alpha-quartz SiO2 in #154, Pt replacing Si (PtSi), net spin 1 μB at charge -1 and 0 μB at charge -2, in a metastable form at charge -2 | DD-r²SCAN (remark: such values missed their lab check) | relaxation energy (charge -1, from the geometry of charge -2): 1.10 eV | Huang Rhys factor (charge -1, from the geometry of charge -2): 31 | effective phonon energy (charge -1, along the -1/-2 configuration coordinate): 27 meV | relaxation energy (charge -2, from the geometry of charge -1): 1.16 eV | Huang Rhys factor (charge -2, from the geometry of charge -1): 31 | effective phonon energy (charge -2, along the -1/-2 configuration coordinate): 30 meV
beta-Si3N4 in P63/m, vacancy of N, on the N site with 3 Si neighbours at a mean 1.74 Å, net spin 1 μB at charge -2 and 0 μB at charge -3 | HSE (remark: such values missed their lab check) | relaxation energy (charge -2, from the geometry of charge -3): 1.04 eV | Huang Rhys factor (charge -2, from the geometry of charge -3): 19 | effective phonon energy (charge -2, along the -2/-3 configuration coordinate): 48 meV | relaxation energy (charge -3, from the geometry of charge -2): 0.91 eV | Huang Rhys factor (charge -3, from the geometry of charge -2): 16 | effective phonon energy (charge -3, along the -2/-3 configuration coordinate): 50 meV
baddeleyite-type HfO2, Ir interstitial (Ir_i), net spin 0 μB at charge +3 and 1 μB at charge +2 | HISS (remark: a lower electronic state was found; an unsure charge correction; such values missed their lab check) | relaxation energy (charge +3, from the geometry of charge +2): 2.08 eV | Huang Rhys factor (charge +3, from the geometry of charge +2): 49 | effective phonon energy (charge +3, along the +3/+2 configuration coordinate): 39 meV | relaxation energy (charge +2, from the geometry of charge +3): 2.79 eV | Huang Rhys factor (charge +2, from the geometry of charge +3): 69 | effective phonon energy (charge +2, along the +3/+2 configuration coordinate): 38 meV
monoclinic ZrO2 in P21/c, Re on Zr's site, net spin 1 μB at charge +2 and 2 μB at charge +1 | r²SCAN (remark: such values missed their lab check) | relaxation energy (charge +2, from the geometry of charge +1): 0.84 eV | Huang Rhys factor (charge +2, from the geometry of charge +1): 17 | effective phonon energy (charge +2, along the +2/+1 configuration coordinate): 42 meV | relaxation energy (charge +1, from the geometry of charge +2): 0.90 eV | Huang Rhys factor (charge +1, from the geometry of charge +2): 18 | effective phonon energy (charge +1, along the +2/+1 configuration coordinate): 42 meV
4H-SiC in #186, Au replacing Si (AuSi), on the hexagonal site of Si, net spin 2 μB at charge +1 and 3 μB at charge 0 | HISS (remark: such values missed their lab check) | relaxation energy (charge +1, from the geometry of charge 0): 0.25 eV | Huang Rhys factor (charge +1, from the geometry of charge 0): 3.8 | effective phonon energy (charge +1, along the +1/0 configuration coordinate): 53 meV | relaxation energy (charge 0, from the geometry of charge +1): 0.27 eV | Huang Rhys factor (charge 0, from the geometry of charge +1): 3.9 | effective phonon energy (charge 0, along the +1/0 configuration coordinate): 56 meV
c-Si, N interstitial (N_i), net spin 1 μB at charge 0 and 0 μB at charge -1, in a metastable form at charge -1 | HISS (remark: such values missed their lab check) | relaxation energy (charge 0, from the geometry of charge -1): 0.29 eV | Huang Rhys factor (charge 0, from the geometry of charge -1): 14 | effective phonon energy (charge 0, along the 0/-1 configuration coordinate): 21 meV | relaxation energy (charge -1, from the geometry of charge 0): 0.16 eV | Huang Rhys factor (charge -1, from the geometry of charge 0): 9.6 | effective phonon energy (charge -1, along the 0/-1 configuration coordinate): 17 meV
wurtzite GaN in #186, Pt replacing Ga (PtGa), net spin 3 μB at charge 0 and 2 μB at charge -1 | DD-r²SCAN (remark: such values missed their lab check) | relaxation energy (charge 0, from the geometry of charge -1): 0.67 eV | Huang Rhys factor (charge 0, from the geometry of charge -1): 33 | effective phonon energy (charge 0, along the 0/-1 configuration coordinate): 17 meV | relaxation energy (charge -1, from the geometry of charge 0): 0.54 eV | Huang Rhys factor (charge -1, from the geometry of charge 0): 24 | effective phonon energy (charge -1, along the 0/-1 configuration coordinate): 18 meV
alpha-Al2O3 in R-3c, P on O's site, net spin 0 μB at charge +1 and 1 μB at charge 0 | DD-r²SCAN (remark: a lower electronic state was found; such values missed their lab check) | relaxation energy (charge +1, from the geometry of charge 0): 2.11 eV | relaxation energy (charge 0, from the geometry of charge +1): 3.43 eV